Simulation summary

compound  functional  remark  segregation energy relative to the same defect in bulk NiAl (negative = favourable) [eV]
diffusion of the pair of substitutional P and a vacancy on Ni sites along the Σ9 (221)[1-10] symmetric tilt grain boundary in CsCl-type NiAl  DFT (PBEsol)  not checked against measurements  -1.78